formula  space group  case  functional  remark  result
alpha-gallium nitride  -  F substitutional on N neighboring a Ge substitutional on Ga (F_{N}–Ge_{Ga}), net magnetization 1 μB (q = +2), 0 μB (q = +1)  DD-r²SCAN  one charge is never the lowest (negative U); the pair isn't bound at some charges  E(2+/+) - E_VBM 1.69 eV; E_CBM - E(2+/+) 2.00 eV
HfZrO4 (HZO)  Cmmm  Re substitutional on Zr (Re_{Zr})  r²SCAN with HSE06 band edges  such peaks were too low in GaN  emission peak energy for radiative electron capture in charge state +1 1.88 eV
monolayer MoS2 with an areal density of 1.4 nm⁻² of F substituted on the S sublattice  -  recoil ejection of Mo from the surface, θ = 0° kick along the outward normal to Mo, 17.59 eV, anchored by 5 Mo-S and 1 Mo-F bonds, 1.58 Å below the highest atom, 1.40 nm² cell, 0 K, single trajectory  r²SCAN molecular dynamics  -  Mo height change z(95.71 fs) − z(0) 3.55 Å; Mo height change z(115.32 fs) − z(0) 4.01 Å; Mo height change z(144.74 fs) − z(0) 4.55 Å; Mo height change z(180.7 fs) − z(0) 5.03 Å; Mo height change z(226.47 fs) − z(0) 5.52 Å
Re at the coincidence interface of Rh(111) with Ti-terminated TiN(111)  -  one solute atom per 1.00 nm², matched at 16:13 surface cells, rotated by 13.9°, TiN strained by -0.4% and -0.4%  RPBE  not checked against measurements; an idealized interface, with no sites tried inside the TiN  min E_seg vs. substitutional solute in bulk Rh (E_seg < 0: segregation favored) 0.20 eV
fluorinated anatase-phase TiO2(001) with 4.7 nm⁻² terminal F, after adsorbing 0.8 nm⁻² of HF  -  removal of one surface atom as TiF4(g), lateral cell area of 1.28 nm²  r²SCAN+rVV10  not checked against measurements; a rebuilt layer, which a real surface needn't reach; an upper bound  minimum removal energy over the sites sampled, any ligands coming from the surface 4.61 eV
the aqueous cleavage of the In-N bond of InF2(H2O)-NHIn(OH)2(H2O) (a cluster model of InN) by HF with H3O⁺  -  3 further explicit waters, etchant at 1 mol/L, its parts already together, a path on which the metal first binds the new group  ωB97M-V/C-PCM//B3LYP-D4  this method missed its lab check; the metal has fewer neighbors than in many solids, so may react far more easily than its film; the metal may hold too few waters; ωB97M-V's barriers on metals are below measured ones; forms with a further bridge, which can be much lower, were left out  Gibbs free energy barrier at 25 °C (largest rise from the reactants or any preceding minimum) 88.0 kJ mol⁻¹; common logarithm of the transition-state theory (TST) rate per bond per second with 1 molar pre-associated etchant at 25 °C -2.6
alpha-alumina  -  Al interstitial (Al_{i}), total magnetic moment 1 μB for q = 0 and 0 μB for q = -1, metastable configuration at q = 0  r2SCAN meta-GGA  this method missed its lab check  E(0/-) - E_VBM 6.43 eV; E_CBM - E(0/-) 0.72 eV
Sn(CH3O)Cl + CH3OH → Sn(CH3O)2 + HCl (gas-phase protonolysis)  -  -  PW6B95-D3(BJ)//ωB97X-D3(BJ)  -  H(products) − H(reactants) at 298 K 71.5 kJ mol⁻¹
α-quartz SiO2  P3221  Ge on Si's site next to Sn on Si's site, charge -1, spin 1/2, about C1 symmetry, nucleus: O with 1 Si at 1.59 Å and 1 Sn at 1.97 Å, 1.97 Å from the atom with the most spin  PBEsol on HSE06 geometries  a lower, rearranged state exists  a_iso(¹⁷O) -41.4 MHz; electron–nuclear dipolar coupling constant T for ¹⁷O (A∥ = A_iso + 2T) -6.03 MHz; nuclear quadrupole coupling constant of ¹⁷O -4.48 MHz; Voronoi spin population of the atom 0.040 electrons
gas-phase dissociation CoCp(CO)(NMe3)⁻ (in loosely held pieces) → CoCp(CO)⁻ + NMe3  -  -  ωB97M-V//ωB97X-D3(BJ)  not checked against measurements; spin-contaminated  energy change on dissociation at 0 K 0.25 eV
the gas-phase ion-pair formation e⁻ + Pt(OH)(hfac) → Pt(OH)⁺ + hfac⁻ + e⁻  -  hfac: hexafluoroacetylacetonato  r²SCAN-D4//ωB97X-D3(BJ)  not checked against measurements  thermodynamic threshold (T = 0 K) 9.00 eV
bimolecular surface reaction of MoO2I2 and BH2 adsorbates to MoO2I and BH2I adsorbates on the (111) face of molybdenum  -  -  optB88-vdW//rev-vdW-DF2  the same calculation in rev-vdW-DF2 missed its lab check; a bond is so stretched that an adsorbate may be little more than its pieces; the path's real top is probably higher; only an estimate, as no saddle converged; the top lies below the separated reactants or products  E_act vs. separately adsorbed reactants 1.47 eV
tetragonal rutile tin dioxide  -  Al substitutional on Sn neighboring a Ta substitutional on Sn (Al_{Sn}–Ta_{Sn}), charge +1, spin 1/2, about Cs symmetry, nucleus: Sn with 6 O at 2.07 to 2.08 Å, 4.6 Å from the atom with the most spin  HSE06 hybrid DFT  -  Voronoi spin population of the atom -0.001 electrons
fluorite calcium fluoride  -  O substitutional on F (O_{F}), net magnetization 1 μB (q = +2), 0 μB (q = +1)  HISS  such values missed their lab check  emission linewidth at 0 K for electron capture by the +2 charge state 0.71 eV
surface reaction CH3OH(ads) → CH3(ads) + OH(ads) on CO-covered Ir(111) (3.9 CO per nm²)  -  simulation cell of 1.03 nm² in the surface plane  harmonic transition-state theory on r²SCAN+rVV10//rev-vdW-DF2  the same calculation in rev-vdW-DF2 missed its lab check on clean surfaces' barriers  200 °C forward rate constant, log10(k/s⁻¹) -8.1; 300 °C forward rate constant, log10(k/s⁻¹) -4.4; 400 °C forward rate constant, log10(k/s⁻¹) -1.7; log10 of the backward rate constant in site⁻¹ s⁻¹ at 300 °C and unit coverages -4.7; log10 of the reactive sticking probability at 300 °C, assuming no blocking by the layer -14.3
gaseous B(OMe)  -  name: methoxoboron  G0W0@ωB97X-D3(BJ)//ωB97X-D3(BJ)  not checked against measurements  binding energy of the occupied level numbered 6 from the HOMO, degenerate sets counted once 24.6 eV; binding energy of the occupied level numbered 7 from the HOMO, degenerate sets counted once 33.4 eV
Cl on Se's site in free-standing monolayer WSe2 (2H) under 2% biaxial compression  -  -  dielectric-dependent range-separated hybrid r²SCAN  -  q at EF = E_VBM + Eg/2 1 e; highest stable charge state 1 e; stable charge state, min. -1 e
zircon-type hafnium silicate  -  Al substitutional on Si neighboring an Y substitutional on Hf (Al_{Si}–Y_{Hf}), charge -1, spin 1/2, about Cs symmetry, nucleus: O with 1 Al at 1.79 Å, 1 Hf at 2.26 Å and 1 Y at 2.28 Å, with the most spin  HSE06 hybrid DFT  -  a_iso(¹⁷O) -43.6 MHz; electron–nuclear dipolar coupling constant T for ¹⁷O (A∥ = A_iso + 2T) -127 MHz; nuclear quadrupole coupling constant of ¹⁷O -15.2 MHz; EFG asymmetry parameter η 0.08; Voronoi spin population of the atom 0.862 electrons; PAW-sphere s spin population of the atom 0.012 electrons
reaction AlH3(N(CH3)3)* → AlH2(N(CH3)3)* + H* on Al-terminated Al3Ti(110) precovered with 17.9 Ti per nm²  -  simulation cell of 1.4 nm² in the surface plane  harmonic transition-state theory on RPBE//rev-vdW-DF2  the program warned about an electronic state; an adsorbed state may be short-lived; it may split as it lands; the surface itself rearranges; may be too fast, as any rise to the separated fragments isn't counted  200 °C forward rate constant, log10(k/s⁻¹) 13.0; 300 °C forward rate constant, log10(k/s⁻¹) 13.1; 400 °C forward rate constant, log10(k/s⁻¹) 13.1
gaseous Fe(allyl)2  -  name: bis(allyl)iron  G0W0@ωB97X-D3(BJ)//ωB97X-D3(BJ)  not checked against measurements  binding energy of the occupied level numbered 1 from the HOMO, degenerate sets counted once 7.0 eV; binding energy of the occupied level numbered 2 from the HOMO, degenerate sets counted once 7.2 eV; binding energy of the occupied level numbered 3 from the HOMO, degenerate sets counted once 7.9 eV; binding energy of the occupied level numbered 4 from the HOMO, degenerate sets counted once 8.3 eV; binding energy of the occupied level numbered 5 from the HOMO, degenerate sets counted once 8.6 eV; binding energy of the occupied level numbered 6 from the HOMO, degenerate sets counted once 8.6 eV
tetragonal (P42/nmc) HfO2 with Ce on 12.5% of the cation sites  -  clamped to the polar phase's (001) plane at -2% biaxial strain, in its own lowest orientation, one quasi-random Hf28Ce4O64 cell  HSE06 on r²SCAN+rVV10 geometries  the same calculation in r2SCAN+rVV10 missed its lab check; the tetragonal cell is distorted, and is tetragonal only on average  energy above the polar Pca2_1 film 30.4 meV per formula unit
rhombohedral lanthanum aluminate  R-3c  F in an interstitial position (F_{i}), in the lowest-energy configuration along its migration path  DFT (PBEsol)  rough, as the host's stress is far from linear; depends on the cell's size; a rival form or path lies close; not checked against measurements  ΔV_rel (q = +1, EF = EV) 13.8 Å³; V_rel (q = +1, EF = CBM) 12.6 Å³
second transition state in the aqueous oxidation of the Ge-Ge bond of GeH(OH)2-GeH3 (a cluster model of germanium) by ClO⁻  -  3 further explicit waters, etchant at 1 mol/L, multistep oxidation; at this point: Ge-O forms, Ge-Ge breaks and O-Cl breaks  ωB97M-V/SMD//B3LYP-D4  -  Wiberg bond order between the central Ge and the leaving Ge 0.66; central Ge atomic charge (IAO) 1.15 e; IAO atomic charge on the departing Ge atom 0.25 e
a Ga vacancy near the interface of Al2O3 on As-terminated In0.5Ga0.5As(001)  -  5.4 Å into the In0.5Ga0.5As from interface 1, the upper As-terminated (001) face of In0.5Ga0.5As against Al2O3, at a site bonded to 4 As, Fermi level at the VBM of In0.5Ga0.5As, against α-Ga  r2SCAN meta-GGA  one site in one model; not checked against measurements  formation energy for a defect charge of -2 3.47 eV; formation energy for a defect charge of -3 3.82 eV